DFT results

Q: What does DD-PBE0 on HSE06 geometries give for a complex of a Ta-on-Hf substitution and a F-on-O substitution (Ta_Hf–F_O) in HfZrO4 [No. 7] (polar orthorhombic phase, Hf and Zr in alternate (001) planes, charge -1, spin 1/2, on the O site with 2 Hf and 2 Zr at a mean 2.19 Å, about C1 symmetry, nucleus: Zr with 7 O at 2.04 to 2.31 Å, 3.17 Å from the atom with the most spin) (remark: not checked against measurements; this charge is never the stable one)?
A: The quadrupole coupling eQVzz/h of ⁹¹Zr is -25.7 MHz.

Q: What does DD-PBE0 on HSE06 geometries give for a complex of a H interstitial defect and a Cl-on-O substitution (H_i–Cl_O) in monoclinic ZrO2 (charge -1, spin 1/2, on the O site with 3 Zr at a mean 2.09 Å, about C1 symmetry, nucleus: Zr with 6 O at 2.04 to 2.38 Å, 1 H at 2.11 Å and 1 Cl at 2.73 Å, 3.56 Å from the atom with the most spin) (remark: not checked against measurements)?
A: The quadrupole coupling eQVzz/h of ⁹¹Zr is -38.9 MHz.

Task: estimate the HSE06 result for a complex of a H interstitial defect and an Al-on-Si substitution (H_i–Al_Si) in zircon-type ZrSiO4 (charge -1, spin 1/2, about C1 symmetry, nucleus: Zr with 8 O at 2.17 to 2.34 Å and 1 H at 2.49 Å, with the most spin) (remark: not checked against measurements; this charge is never the stable one).
Answer: quadrupole coupling eQVzz/h of ⁹¹Zr -59.5 MHz and field-gradient asymmetry η 0.10